DFT results

HSE06 run on Sr5CaSi2O10 (P4cc) finished: E_f = -3.04 eV/atom